At the transition-state theory on r2SCAN+rVV10 level, the reaction [C2H3O2]* + MoO2Br2 → Br* + [C2H3O2]MoO2Br at a full inhibitor layer of acetic acid (bound by AcOH + NH2* → C2H3O2* + NH3; 4.3 per nm²), less one molecule per cell, on amorphous Si$_3$N$_4$ film surface with NH$_2$ and NH site densities of 4.3 and 4.3 nm⁻², respectively (1.16 nm² cell, gas at 10 Pa) (remark: not checked against measurements; from a constrained structure, not a true saddle; its edge-sharing tetrahedra may be unusually reactive; one patch of a glass that a learned potential made; the slab has a lower form; with estimated vibrations) shows a log10 of the prefactor of the reaction from the adsorbed state in s⁻¹ at 400 °C of 13.2 and a common logarithm of the forward reaction rate coefficient (per second, from the adsorbed state) at 400 °C of -3.3.

At the transition-state theory on r2SCAN+rVV10 level, the reaction MoCl5 → MoCl4* + Cl* at a full inhibitor layer of CF3COOH (bound by CF3COOH → C2OF3* + O* + ½ H2; 3.9 per nm²) on clean molybdenum (110) surface (1.54 nm² cell, gas at 10 Pa) (remark: not checked against measurements; from a constrained structure, not a true saddle; the inhibitors move aside, over an unknown barrier; with estimated vibrations) shows a log10 of the prefactor of the reaction from the adsorbed state in s⁻¹ at 400 °C of 12.0, a common logarithm of the forward reaction rate coefficient (per second, from the adsorbed state) at 400 °C of 12.5 and a log10 of the site-normalised forward rate (s⁻¹) at 400 °C, reverse step neglected of 3.7.

At the transition-state theory on r2SCAN+rVV10 level, the reaction O-H* + Ru(dmbd)(CO)3 → O-Ru(CO)3(dmbd·H)* (Ru(dmbd)(CO)3 = tricarbonyl(2,3-dimethylbutadiene)ruthenium) at a full inhibitor layer of acetic acid (bound by AcOH + OH* → C2H3O2* + H2O; 3.4 per nm²) on amorphous SiO$_2$ surface with an OH density of 4.1 nm⁻² (1.45 nm² cell, gas at 10 Pa) (remark: not checked against measurements; one patch of a glass that a learned potential made; the slab has a lower form; with estimated vibrations) shows a log10 of the prefactor of the reaction from the adsorbed state in s⁻¹ at 250 °C of 14.1 and a common logarithm of the forward reaction rate coefficient (per second, from the adsorbed state) at 250 °C of -12.0.

At the transition-state theory on r2SCAN+rVV10 level, the reaction Hf(NMe2)4 → Hf(NMe2)3* + NMe2* (Hf(NMe2)4 = tetrakis(dimethylamido)hafnium) at a full inhibitor layer of diethyl sulfide (bound by Et2S → C2H5S* + C2H5*; 2.7 per nm²), less one molecule per cell, on clean tungsten (110) surface (1.48 nm² cell, gas at 10 Pa) (remark: not checked against measurements; from a constrained structure, not a true saddle; the inhibitors move aside, over an unknown barrier; the top may be a constrained point on the way into the layer; with estimated vibrations) shows a log10 of the prefactor of the reaction from the adsorbed state in s⁻¹ at 250 °C of 8.5 and a common logarithm of the forward reaction rate coefficient (per second, from the adsorbed state) at 250 °C of 2.2.

At the transition-state theory on r2SCAN+rVV10 level, the reaction O-H* + Mo(MeCp)(CO)2(NO) → O-Mo(CO)2(NO)* + MeCpH (Mo(MeCp)(CO)2(NO) = dicarbonyl(methylcyclopentadienyl)(nitrosyl)molybdenum) at a full inhibitor layer of aniline (bound by aniline + OH* → C6H6N* + H2O; 4.5 per nm²), less one molecule per cell, on amorphous Al$_2$O$_3$ surface with an OH density of 7.2 nm⁻² (1.11 nm² cell, gas at 10 Pa) (remark: not checked against measurements; from a constrained structure, not a true saddle; one patch of a glass that a learned potential made; the slab has a lower form; with estimated vibrations) shows a log10 of the prefactor of the reaction from the adsorbed state in s⁻¹ at 250 °C of 11.7 and a common logarithm of the forward reaction rate coefficient (per second, from the adsorbed state) at 250 °C of -33.5.

At the transition-state theory on r2SCAN+rVV10 level, the reaction [C6H5S]* + Hf(NMe2)4 → NMe2* + [C6H5S]Hf(NMe2)3 (Hf(NMe2)4 = tetrakis(dimethylamido)hafnium) at a full inhibitor layer of benzenethiol (bound by PhSH + OH* → C6H5S* + H2O; 4.2 per nm²) on amorphous HfO$_2$ surface with an OH density of 6.7 nm⁻² (1.19 nm² cell, gas at 10 Pa) (remark: not checked against measurements; from a constrained structure, not a true saddle; one patch of a glass that a learned potential made; with estimated vibrations) shows a log10 of the prefactor of the reaction from the adsorbed state in s⁻¹ at 250 °C of 7.5 and a common logarithm of the forward reaction rate coefficient (per second, from the adsorbed state) at 250 °C of -15.4.

At the transition-state theory on r2SCAN+rVV10 level, the reaction [C4H9S]* + Hf(NO3)4 → NO3* + [C4H9S]Hf(NO3)3 at a full inhibitor layer of butanethiol (bound by BuSH → C4H9S* + ½ H2; 5.7 per nm²) on clean ruthenium (0001) surface (1.57 nm² cell, gas at 10 Pa) (remark: not checked against measurements; from a constrained structure, not a true saddle; the adsorbed precursor is ionized, so this holds only at about one per cell; with estimated vibrations) shows a log10 of the prefactor of the reaction from the adsorbed state in s⁻¹ at 250 °C of 12.0 and a common logarithm of the forward reaction rate coefficient (per second, from the adsorbed state) at 250 °C of -25.5.

At the transition-state theory on r2SCAN+rVV10 level, the reaction O-H* + Ru(tmm)(CO)3 → O-Ru(CO)3(tmm·H)* (Ru(tmm)(CO)3 = tricarbonyl(trimethylenemethane)ruthenium) at a full inhibitor layer of 3-hexyne (bound by hexyne + H* → C6H11*; 2.8 per nm²) on Cu$_2$O(100) surface bearing 5.6 bridging OH groups per nm², representing the native oxide of copper (1.43 nm² cell, gas at 10 Pa) (remark: not checked against measurements; with estimated vibrations) shows a log10 of the prefactor of the reaction from the adsorbed state in s⁻¹ at 250 °C of 12.9 and a common logarithm of the forward reaction rate coefficient (per second, from the adsorbed state) at 250 °C of -12.3.

According to transition-state theory on r2SCAN+rVV10, the reaction Ru(C6H6)(chd) → Ru(chd)* + C6H6* (Ru(C6H6)(chd) = (benzene)(1,3-cyclohexadiene)ruthenium) at a full inhibitor layer of acetylacetone (enol) (bound by Hacac → C5H7O2* + ½ H2; 3.4 per nm²) on clean (100) surface of TiN (1.78 nm² cell, gas at 10 Pa) (remark: not checked against measurements; a structure isn't fully relaxed; a surface atom is drawn up, over an unknown barrier; from a constrained structure, not a true saddle; its electronic state is in doubt; with estimated vibrations) has a log10 of the prefactor of the reaction from the adsorbed state in s⁻¹ at 250 °C of 13.0 and a common logarithm of the forward reaction rate coefficient (per second, from the adsorbed state) at 250 °C of -43.3.

According to transition-state theory on r2SCAN+rVV10, the reaction O-H* + MoO2Cl2 → O-MoO2Cl* + HCl at a full inhibitor layer of (dimethylamino)trimethylsilane (bound by SiMe3(NMe2) + H* → SiC3H9* + C2H7N; 3.0 per nm²) on hydroxylated monoclinic ZrO2(-111), with 4.5 bridging OH per nm² (1.33 nm² cell, gas at 10 Pa) (remark: not checked against measurements; from a constrained structure, not a true saddle; the top may be a constrained point on the way into the layer; with estimated vibrations) has a log10 of the prefactor of the reaction from the adsorbed state in s⁻¹ at 400 °C of 11.3 and a common logarithm of the forward reaction rate coefficient (per second, from the adsorbed state) at 400 °C of 3.1.